First-principles data

Calculations on Ti3MoAl4 in C2, #5 with DFT-PBEsol yield a formation energy of -0.29 eV per atom. With hybrid DFT (HSE06), we obtain for InAl5P4As2 in P3m1, #156 a formation energy of -0.61 eV per atom.